## tetragonal SnZn7Cu16Ge8S32 (P-4)
r2SCANh results
formation energy from the elements: -0.57 eV per atom

## orthorhombic TaSi2P2SeS (Pnma)
r²SCAN results
formation energy from the elements: -0.55 eV per atom

## tetragonal Ba6Sb2O (I4/mcm)
r²SCAN results
formation energy from the elements: -1.17 eV per atom

## Rb3SnBr6 (R-3)
r2SCAN+rVV10 results
formation energy from the elements: -1.52 eV per atom

## rhombohedral ZnFe2O4 (zinc ferrite) (R-3)
HSE results
formation energy from the elements: -1.70 eV per atom
experiment: ZnFe2O4 (franklinite, Fd-3m): formation enthalpy -1188.1 kJ/mol (298.15 K)

## orthorhombic Zn8CuCa7O16 (Pmn2_1)
r2SCANh results
formation energy from the elements: -2.22 eV per atom

## Ni20GaSn2B6 (Fm-3m)
r²SCAN results
formation energy from the elements: -0.29 eV per atom

## cubic ordered ScAs0.5P0.5 (Fd-3m)
r²SCAN results
formation energy from the elements: -1.64 eV per atom

## tetragonal Al5NiTi (P4/mmm)
r²SCAN results
formation energy from the elements: -0.45 eV per atom

## orthorhombic ordered Ga0.5Al0.5N (Pna2_1)
r2SCAN+rVV10 results
formation energy from the elements: -1.19 eV per atom

## rhombohedral Y7CaSi8Te24 (R3)
r2SCAN+rVV10 results
formation energy from the elements: -0.85 eV per atom

## orthorhombic Ru2ScHo2Si3 (Amm2)
r²SCAN results
formation energy from the elements: -0.62 eV per atom

## tetragonal Ni6Th2CsSi6 (I4/mmm)
r²SCAN results
formation energy from the elements: -0.60 eV per atom

## trigonal ZnCd3Ti11Mg6CsB30 (P31m)
r²SCAN results
formation energy from the elements: -0.71 eV per atom

## rhombohedral Al2GaGeSiAs3 (R3m)
r²SCAN results
formation energy from the elements: -0.40 eV per atom

## orthorhombic MnEr2N3 (Immm)
r²SCAN results
formation energy from the elements: -1.53 eV per atom